{"compound": "α-cristobalite SiO2(101) slab bearing 4.9 single silanols (≡Si-OH) per square nanometer of surface", "system": "band of the antisymmetric Si-O stretch of O bonded to two Si (one mode per cell) at the reacting site before the step Si-O-H* + HfCl4 → Si-O-HfCl3* + HCl (earlier: SiCl4 binds at O-H and loses Cl as HCl, then H2O replaces the grafted group's Cl with OH, releasing HCl (three times)), 1.6 nm² cell", "method": "rev-vdW-DF2", "remark": "such values missed their lab check in r2SCAN+rVV10", "band position (harmonic approximation) [cm⁻¹]": 1154}
{"compound": "clean monoclinic HfO2(-111) surface", "system": "band of the antisymmetric N-C stretch of CH3 bonded to N (mixed with the rock of CH3 bonded to N; the lower in wavenumber of 2 such; one mode per cell) at the reacting site after the step SiMe2(NMe2)2 → SiMe2(NMe2)* + NMe2*, 1.3 nm² cell", "method": "rev-vdW-DF2", "remark": "such values missed their lab check in r2SCAN+rVV10; the product may have lower forms", "band position (harmonic approximation) [cm⁻¹]": 1020}